gas-phase protolytic ligand exchange between RhCl(PF3)2 and HN(CH3)2 forming Rh(N(CH3)2)(PF3)2 and HCl by ωB97M-V//ωB97X-D3(BJ) (remark: this method missed its lab check on transition metals' reaction enthalpies) -> enthalpy of reaction at 298 K 73.7 kJ/mol, ΔG of reaction at 100 °C and 1 bar 84.4 kJ/mol, ΔG of reaction at 200 °C and 1 bar 87.5 kJ/mol, ΔG of reaction at 300 °C and 1 bar 90.3 kJ/mol, ΔG of reaction at 400 °C and 1 bar 93.1 kJ/mol
Mo impurity in a Σ5(001) twist boundary of FCC Ir, substituting for Ir, 2.71 solute atoms per nm² by DFT (r2SCAN) -> d_min(Mo-Ir) 2.62 Å, molybdenum solute charge by Bader partitioning 1.24 e, GB expansion along the plane normal, referenced to the clean GB 0.00 Å
BN (#216), substitutional Mg impurity at the B site (Mg_{B}), in its lowest form at each charge by hybrid DFT (HSE06) (remark: not checked against measurements) -> thermodynamic transition level ε(0/-1) relative to the valence band maximum at a hydrostatic volumetric strain of -1.5% 0.597 eV, thermodynamic transition level ε(0/-1) relative to the valence band maximum at a hydrostatic volumetric strain of +1.5% 0.580 eV, thermodynamic transition level 0/-1 above the valence band edge for -2% biaxial strain on (001), in the most stable defect orientation 0.527 eV, thermodynamic transition level 0/-1 above the valence band edge for +2% biaxial strain on (001), in the most stable defect orientation 0.407 eV, Fermi level above EV at which the stable charge state changes between 0 and -1, for the lowest-energy defect orientation at -1% strain under uniaxial stress along [110] 0.564 eV, Fermi level above EV at which the stable charge state changes between 0 and -1, for the lowest-energy defect orientation at +1% strain under uniaxial stress along [110] 0.553 eV
clean (110) surface of molybdenum, C atom (bonded to 3 H and Al) of intact adsorbed AlHMe2, coverage 0.89 per nm² by r2SCAN+rVV10 (remark: partly dissociated, with a bond stretched by over 18%; at best metastable, as a reacted form is lower) -> C–H bond length 1.09 Å, C–Al bond length 1.95 Å, vertical position with respect to the top non-H surface atom prior to adsorption 4.0 Å
wurtzite ZnO(10-10) fluorinated to 11.9 F nm⁻², etch step HF(g) → F (on 3 Zn) + H (on 1 O), with the surface's O-Zn parted (HF splitting its H-F bond, starting over Zn and O), 1.34 nm² cell by rev-vdW-DF2//r2SCAN+rVV10 (remark: not checked against measurements; a higher saddle may lie on the way; a lower path may exist; the saddle covers only a later part of the step; the surface is metastable, as it has a lower form) -> activation barrier with respect to the path's initial configuration 0.06 eV, ΔE‡ measured from the separated reactants -0.68 eV, overall forward barrier (maximum energy rise between any two states in reaction order) 0.06 eV
reaction Ru(CH3)Cp(CO)2* → Ru(CH2)Cp(CO)2* + H* on Ru(0001) precovered with 7.5 NH per nm², 1.59 nm² cell by rev-vdW-DF2 (remark: the layer has a lower arrangement that the search missed) -> dTS(C-H), breaking bond 1.54 Å, abs(ν_imag) at the TS, rigid slab 748 cm-1, total net Bader charge of the adsorbed species in the TS geometry -1.08 e, zero-point energy correction to the forward activation energy -0.14 eV
clean (111) surface of aluminum, C atom (in C6H5CoO; bonded to H, 2 C and Co; one of 5 alike) of the adsorbed product of the step CoCp(CO)2 → Co(C5H5)(CO)* + CO*, coverage 0.91 per nm² by r2SCAN ΔSCF on r2SCAN+rVV10 geometries (remark: not checked against measurements; the product may have lower forms; a charge-transfer final state, so the main line may lie higher) -> core-level C 1s binding-energy shift (relative to C bonded to H, 2 C and Co in gaseous CoCp(CO)2, after adding the adsorbate-free surface's work function) -1.87 eV, final-state (screening) part of the C 1s shift (relative to C bonded to H, 2 C and Co in gaseous CoCp(CO)2, after adding the adsorbate-free surface's work function) -2.26 eV
ordered Mg0.75Cd0.25Te (#215), substitutional Al impurity at the Mg site (Al_{Mg}), an ordered alloy, with the pure elements as reservoirs by rev-vdW-DF2 with HSE06 band edges (remark: not checked against measurements) -> E_form (EF at midgap) 0.96 eV, lowest-formation-energy charge state at midgap 1 e